formula & case & method & remark & isotropic ¹³C hyperfine coupling constant [MHz] & b(¹³C) (where A∥ = a + 2b) [MHz] & N↑ − N↓ in the atom's Voronoi cell [electrons] \\
\hline
cubic diamond (C) & Na substitutional, charge -2, spin 1/2, about C3v symmetry, nucleus: C with 4 C at 1.52 to 1.54 Å, 3.63 Å from the atom with the most spin, mean of 3 alike & PBEsol on HSE06 geometries & not a gapped ground state in this method & 6.12 & 0.93 & 0.007 \\